formula	symmetry	theory	remark	energy of formation [eV per atom]
Na2InGaSe4	I-42m, No. 121	HSE06	-	-0.93
Ca2AsI	R-3m, No. 166	LDA	-	-1.65
HfRhP	F-43m, No. 216	PBEsol	-	-1.02
La3BiS3	C2/m, No. 12	r2SCAN	-	-2.11
GaAl3N3P	P3m1, No. 156	r2SCAN	doubtful: it includes the strain energy of another functional's geometry	-0.98
Sc2InC	R-3m, No. 166	r2SCAN	-	-0.72
CrCuTe4	P2/m, No. 10	optPBE-vdW	-	-0.09
Mg2CdZnS4	I-42m, No. 121	HSE06	-	-1.22